Computed values

crystal & space group & system & experiment & functional & magnetic moment per atom [Bohr magnetons per atom] \\
\hline
Mn-Al-Ga compound MnAl₂Ga & P6₃/mmc & spins 90° spiral & - & WC & 0.00 \\
RbPuCO5 & P63/mmc & - & - & DFT-HSE06 & 0.38 \\
MgAg2MnO4 & P2/m & -2.25% biaxial strain in the (001) plane & - & DFT (LDA) & 0.37 \\
iron platinum boride (FePtB₂) & Amm2 & on the lattice of FeCoB2 & - & AM05 & 0.13 \\
Hf-Fe-Co compound HfFe₄Co & F4̄3m & - & - & LAK & 1.86 \\
Fe-Co-Pt compound FeCoPt₂ & P4/mmm & - & - & DFT-r2SCAN & 1.46 \\
yttrium cobalt antimonide (YCo₂Sb₂) & I4/mmm & - & - & DFT-HSE06 & 0.38 \\
Cu3Au-type Ni₃Pt & - & +3.6% shear strain between [110] and [001] & unstrained Ni3Pt (Cu3Au type, Pm-3m): saturation moment per atom = 0.415 μB (0 K, ordered state) & DFT-PBEsol & 0.59 \\
Mn-Pt-Co compound MnPt₂Co₃ & C2/m & +0.75% uniaxial strain along [010] & - & HISS & 1.83 \\
copper gallium manganese selenide (CuGa₄MnSe₈) & R3m & on the lattice of CuIn4MnSe8 & - & DFT-PBEsol & 0.27 \\
barium strontium iron oxide (Ba₂SrFeO₆) & I4/m & - & - & r2SCAN+SOC & 0.40 \\
MnCo2InN & P4/mmm & -1.6% uniaxial strain along [001] & - & DFT-PBEsol & 0.57 \\